{"formula": "trigonal ordered Cd0.5Mg0.5Se0.25Te0.75", "sg": "P3m1", "xc": "r2SCAN+rVV10", "calculated VBM–CBM gap [eV]": 1.7}
{"formula": "B19 TiPd", "xc": "MACE-MPA-0 (machine-learned potential)", "wavenumber of the lowest-lying optical phonon at the Brillouin zone centre (negative if imaginary) [cm-1]": 76.14}
{"formula": "tetragonal CdSnZn2Te4", "sg": "I-4", "case": "+0.75% [001] uniaxial strain", "xc": "PET-OMat-S (machine-learned potential)", "wavenumber of the lowest-lying optical phonon at the Brillouin zone centre (negative if imaginary) [cm-1]": 46.62}
{"formula": "rhombohedral Ca2Cu3Si", "sg": "R-3m", "xc": "PBEsol", "room-temperature resistivity [micro-ohm cm]": 19}
{"formula": "rhombohedral TlTaF6", "sg": "R-3m", "xc": "r²SCAN", "remark": "without LO-TO splitting", "top zone-centre optical mode [cm-1]": 687}
{"formula": "trigonal Mn2CoNi9", "sg": "P-3m1", "xc": "PBEsol", "incompressibility [GPa]": 211}
{"formula": "monoclinic SrCaSn3O8", "sg": "Cm", "xc": "r²SCAN", "static dielectric constant κ": 9}
{"formula": "NbNiAl2", "sg": "Pmmn", "case": "on the lattice of NbNiCu2", "xc": "optB86b-vdW", "DOS near EF (about ±0.2 eV) [states/eV per atom]": 0.691}